{"formula": "tetragonal In3 Ni1", "sg": "No. 136", "xc": "r2SCAN", "average DOS within approximately ±0.4 eV of the Fermi level [states/eV per atom]": 0.455}
{"formula": "rhombohedral F6 Mg1 V1", "sg": "No. 148", "case": "O atom occupying a F lattice site, 1 of 24 replaced", "xc": "PBEsol", "spin polarization around the Fermi energy [%]": 89.76, "net spin magnetization integrated over the cell [μB]": 3, "highest spin moment of any atom [μB]": 0.811}